Calculated properties

According to PBEsol on HSE06 geometries, Cr on Si's site in zinc-blende SiGe (space group F-43m) (an ordered alloy, charge 0, spin 1, about Td symmetry, nucleus: Si with 4 Ge at 2.40 Å, 7.86 Å from the atom with the most spin, mean of 12 alike) (remark: may be spin-contaminated; the isotropic part lacks core polarization) has a Fermi-contact hyperfine coupling a for silicon-29 of 1.23 MHz and an anisotropic ²⁹Si hyperfine constant b (A∥ = a + 2b) of 0.45 MHz. According to r2SCAN on HSE06 geometries, a complex of a Si-on-Hf antisite and Ti replacing Hf in zircon-type HfSiO₄ (charge -1, spin 1/2, about Cs symmetry, nucleus: Si with 4 O at 1.62 to 1.63 Å, 3.41 Å from the atom with the most spin) (remark: the isotropic part lacks core polarization) has a Fermi-contact hyperfine coupling a for silicon-29 of -7.83 MHz and an anisotropic ²⁹Si hyperfine constant b (A∥ = a + 2b) of -0.78 MHz. According to DD-PBE0 on HSE06 geometries, a complex of Mg replacing Si and Ti replacing Si in 4H-SiC (4H polytype, charge 0, spin 1, on the quasi-cubic site of Si and the quasi-cubic site of Si, about C1 symmetry, nucleus: Si with 4 C at 1.85 to 1.88 Å, 1.85 Å from the atom with the most spin) (remark: the ground state is unsure; the isotropic part lacks core polarization) has a Fermi-contact hyperfine coupling a for silicon-29 of 13.2 MHz and an anisotropic ²⁹Si hyperfine constant b (A∥ = a + 2b) of 0.31 MHz. At the DFT-HSE06 level, Tc on Si's site in β-Si3N4 (space group P63/m) (charge +2, spin 1/2, about Cs symmetry, nucleus: Si with 4 N at 1.70 to 1.81 Å, 3.09 Å from the atom with the most spin, mean of 2 alike) (remark: the isotropic part lacks core polarization) shows a Fermi-contact hyperfine coupling a for silicon-29 of -19.4 MHz and an anisotropic ²⁹Si hyperfine constant b (A∥ = a + 2b) of -1.77 MHz. At the r2SCAN on HSE06 geometries level, substitutional Be in c-Si (charge -1, spin 1/2, about Cs symmetry, nucleus: Si with 4 Si at 2.36 to 2.37 Å, 3.91 Å from the atom with the most spin) (remark: probably depends on the cell's size; the isotropic part lacks core polarization) shows a Fermi-contact hyperfine coupling a for silicon-29 of -8.35 MHz and an anisotropic ²⁹Si hyperfine constant b (A∥ = a + 2b) of -3.48 MHz. According to DD-PBE0 on HSE06 geometries, a complex of Hf replacing Si and S replacing O in α-quartz SiO₂ (charge -1, spin 1/2, about C1 symmetry, nucleus: Si with 3 O at 1.64 to 1.66 Å and 1 S at 2.06 Å, 3.03 Å from the atom with the most spin) (remark: this charge is never the stable one; the isotropic part lacks core polarization) has a Fermi-contact hyperfine coupling a for silicon-29 of -20.4 MHz and an anisotropic ²⁹Si hyperfine constant b (A∥ = a + 2b) of -13.0 MHz. At the r2SCAN on HSE06 geometries level, a complex of La replacing Zr and Y replacing Zr in zircon (ZrSiO₄) (charge 0, spin 1, about C1 symmetry, nucleus: Si with 4 O at 1.60 to 1.62 Å, 6.5 Å from the atom with the most spin) (remark: the defect's images may have set the spin's place; the isotropic part lacks core polarization) shows a Fermi-contact hyperfine coupling a for silicon-29 of 12.9 MHz and an anisotropic ²⁹Si hyperfine constant b (A∥ = a + 2b) of -0.02 MHz. According to DD-PBE0 on HSE06 geometries, a complex of Si replacing Hf and an O vacancy in HfZrO₄ (space group Pc) (polar orthorhombic phase, Hf and Zr in alternate (001) planes, charge -1, spin 1/2, on the O site with 2 Hf and 1 Zr at a mean 2.11 Å, about C1 symmetry, nucleus: Si with 2 O at 1.72 to 1.73 Å, part of the defect and with the most spin) (remark: the isotropic part lacks core polarization) has a Fermi-contact hyperfine coupling a for silicon-29 of -591 MHz and an anisotropic ²⁹Si hyperfine constant b (A∥ = a + 2b) of -56.2 MHz. According to DFT-HSE06, Cr on Si's site in Si2N2O (space group Cmc21) (charge 0, spin 1, about C1 symmetry, nucleus: Si with 1 O at 1.62 Å and 3 N at 1.71 to 1.73 Å, 3.0 Å from the atom with the most spin) (remark: the isotropic part lacks core polarization) has a Fermi-contact hyperfine coupling a for silicon-29 of -9.11 MHz and an anisotropic ²⁹Si hyperfine constant b (A∥ = a + 2b) of -1.07 MHz.